First-principles data

1. 4H-silicon carbide, Mg(Si)–C(i) complex, k configuration on the Si sublattice, M(q = 0) = 0 μ_B, M(q = -1) = 1 μ_B: HISS mass-weighted atomic displacement between the relaxed 0 and -1 charge states 2.43 amu^½ Å, maximum atomic displacement between charge states 0 and -1 0.51 angstrom
2. alpha-quartz SiO2 (space group P3221), B on Si's site next to P on Si's site, net spin 1 μB at charge -1 and 0 μB at charge -2, in a metastable form at charge -2: r2SCAN meta-GGA (remark: one charge is never the lowest (negative U); the pair isn't bound at some charges) mass-weighted atomic displacement between the relaxed -1 and -2 charge states 4.02 amu^½ Å, maximum atomic displacement between charge states -1 and -2 0.56 angstrom
3. zinc-blende AlAs (space group F-43m), Cr on Al's site, net spin 2 μB at charge +1 and 3 μB at charge 0: DD-r²SCAN (remark: may be a broken-symmetry spin state) mass-weighted atomic displacement between the relaxed +1 and 0 charge states 2.38 amu^½ Å, maximum atomic displacement between charge states +1 and 0 0.12 angstrom
4. monoclinic IGZO (space group #10), Sn(Ga)–V(Ga) complex, ordered cation arrangement, net magnetization 1 μB (q = -1), 0 μB (q = -2): r2SCAN meta-GGA (remark: one charge is never the lowest (negative U)) mass-weighted atomic displacement between the relaxed -1 and -2 charge states 1.32 amu^½ Å, maximum atomic displacement between charge states -1 and -2 0.10 angstrom
5. HZO (space group #7), Si(Hf)–V(O) complex, at an O site coordinated by 2 Hf and 1 Zr (mean distance 2.11 Å), magnetic moment 1 μB in charge state -1 and 0 μB in charge state -2: r2SCAN meta-GGA (remark: it has rearranged away from the named sites) mass-weighted atomic displacement between the relaxed -1 and -2 charge states 3.15 amu^½ Å, maximum atomic displacement between charge states -1 and -2 0.35 angstrom
6. zinc-blende gallium arsenide (space group #216), N(As)–V(As) complex, total magnetic moment 1 μB for q = 0 and 0 μB for q = -1, metastable configuration at q = 0: HSE06 hybrid DFT (remark: one charge is never the lowest (negative U)) mass-weighted atomic displacement between the relaxed 0 and -1 charge states 10.44 amu^½ Å, maximum atomic displacement between charge states 0 and -1 0.94 angstrom
7. interstitial H near the interface of SiO2 on relaxed Si0.25Ge0.75(001), 1.8 Å into the Si0.25Ge0.75 from interface 2, bonded to 1 Ge + 1 Si at charge +1, bonded to 1 Si at charge -1: HSE06 hybrid DFT (remark: one site in one model; this method missed its lab check; includes rebonding) ΔQ between the relaxed geometries of charge states +1 and -1 7.7 amu^½ Å
8. diamond-cubic Ge (space group Fd-3m), Si on Ge's site next to a vacancy of Ge, net spin 0 μB at charge 0 and 1 μB at charge -1, in a metastable form at charge -1: HSE06 hybrid DFT (remark: the spin is unsure; the pair isn't bound at some charges; depends on the cell's size) mass-weighted atomic displacement between the relaxed 0 and -1 charge states 2.93 amu^½ Å, maximum atomic displacement between charge states 0 and -1 0.16 angstrom
9. β-silicon nitride, C(Si)–Hf(Si) complex, total magnetic moment 1 μB for q = +1 and 0 μB for q = 0, metastable configuration at q = 0: r2SCAN meta-GGA mass-weighted atomic displacement between the relaxed +1 and 0 charge states 1.94 amu^½ Å, maximum atomic displacement between charge states +1 and 0 0.22 angstrom
10. cubic carbon (space group #227), Be(C)–H(i) complex, M_tot = 1 μ_B at q = 0, M_tot = 0 μ_B at q = -1: r2SCAN meta-GGA mass-weighted atomic displacement between the relaxed 0 and -1 charge states 0.38 amu^½ Å, maximum atomic displacement between charge states 0 and -1 0.08 angstrom
11. MgO (space group Fm-3m), Hg on Mg's site, net spin 2 μB at charge +2 and 1 μB at charge +1: HISS mass-weighted atomic displacement between the relaxed +2 and +1 charge states 1.32 amu^½ Å, maximum atomic displacement between charge states +2 and +1 0.16 angstrom
12. sapphire (alumina), Na(Al) defect, M_tot = 1 μ_B at q = -1, M_tot = 0 μ_B at q = -2: DD-r²SCAN mass-weighted atomic displacement between the relaxed -1 and -2 charge states 1.50 amu^½ Å, maximum atomic displacement between charge states -1 and -2 0.15 angstrom
13. o-hafnium oxide (space group #29), N(O) defect, 3-fold Hf-coordinated O site, mean distance 2.10 Å, total magnetic moment 0 μB for q = +3 and 1 μB for q = +2: HSE06 hybrid DFT (remark: it has rearranged away from the named sites) mass-weighted atomic displacement between the relaxed +3 and +2 charge states 5.35 amu^½ Å, maximum atomic displacement between charge states +3 and +2 0.64 angstrom
14. 3C-gallium phosphide, V(P) defect, M_tot = 0 μ_B at q = -1, M_tot = 1 μ_B at q = -2: r2SCAN meta-GGA (remark: one charge is never the lowest (negative U)) mass-weighted atomic displacement between the relaxed -1 and -2 charge states 3.48 amu^½ Å, maximum atomic displacement between charge states -1 and -2 0.19 angstrom
15. wurtzite GaN (space group P63mc), Mg on Ga's site next to a vacancy of N, net spin 0 μB at charge +2 and 1 μB at charge +1: r2SCAN meta-GGA (remark: one charge is never the lowest (negative U)) mass-weighted atomic displacement between the relaxed +2 and +1 charge states 3.72 amu^½ Å, maximum atomic displacement between charge states +2 and +1 0.25 angstrom
16. rutile SnO2 (space group P42/mnm), Mn on Sn's site, net spin 4 μB at charge +1 and 3 μB at charge 0: DD-r²SCAN mass-weighted atomic displacement between the relaxed +1 and 0 charge states 2.93 amu^½ Å, maximum atomic displacement between charge states +1 and 0 0.17 angstrom
17. alpha-quartz germanium dioxide, H(i) defect, M_tot = 0 μ_B at q = +1, M_tot = 1 μ_B at q = 0: HISS (remark: one charge is never the lowest (negative U)) mass-weighted atomic displacement between the relaxed +1 and 0 charge states 6.52 amu^½ Å, maximum atomic displacement between charge states +1 and 0 0.49 angstrom
18. interstitial H near the interface of GeO2 on Ge(001), 0.3 Å into the amorphous GeO2 from interface 1, bonded to 1 O at charge +1, bonded to 1 Ge at charge -1: HSE06 hybrid DFT (remark: one site in one model; includes a wider rearrangement of the stack; this method missed its lab check; includes rebonding) ΔQ between the relaxed geometries of charge states +1 and -1 17.2 amu^½ Å
19. β-Ga2O3 (space group C2/m), Li on Ga's site next to a vacancy of O, on the Ga site with 6 O neighbours at a mean 2.00 Å and the O site with 3 Ga neighbours at a mean 1.87 Å, net spin 1 μB at charge -1 and 0 μB at charge -2, in a metastable form at charge -1: r2SCAN meta-GGA (remark: one charge is never the lowest (negative U)) mass-weighted atomic displacement between the relaxed -1 and -2 charge states 3.15 amu^½ Å, maximum atomic displacement between charge states -1 and -2 0.23 angstrom
20. 2H-aluminum nitride, Be(Al)–V(N) complex, M_tot = 0 μ_B at q = +2, M_tot = 1 μ_B at q = +1: DD-r²SCAN mass-weighted atomic displacement between the relaxed +2 and +1 charge states 2.96 amu^½ Å, maximum atomic displacement between charge states +2 and +1 0.38 angstrom
21. zinc-blende SiGe, V(Si)–H(i) complex, alloy with ordered site occupancy, spin-only moment 0 μ_B at charge state +1, 1 μ_B at charge state 0: HISS mass-weighted atomic displacement between the relaxed +1 and 0 charge states 3.17 amu^½ Å, maximum atomic displacement between charge states +1 and 0 0.20 angstrom
22. diamond cubic silicon, Zn(Si)–Na(i) complex, M_tot = 1 μ_B at q = 0, M_tot = 0 μ_B at q = -1: r2SCAN meta-GGA (remark: less sure for a partly filled level; depends on the cell's size) mass-weighted atomic displacement between the relaxed 0 and -1 charge states 0.61 amu^½ Å, maximum atomic displacement between charge states 0 and -1 0.04 angstrom
23. ceria (CeO2) (space group Fm-3m), Sc on Ce's site, net spin 3 μB at charge +2 and 2 μB at charge +1: HISS (remark: the same atoms are lower as another defect) mass-weighted atomic displacement between the relaxed +2 and +1 charge states 3.77 amu^½ Å, maximum atomic displacement between charge states +2 and +1 0.26 angstrom
24. zincite (zinc oxide), Mo(Zn) defect, M_tot = 1 μ_B at q = +3, M_tot = 2 μ_B at q = +2: HISS mass-weighted atomic displacement between the relaxed +3 and +2 charge states 2.64 amu^½ Å, maximum atomic displacement between charge states +3 and +2 0.20 angstrom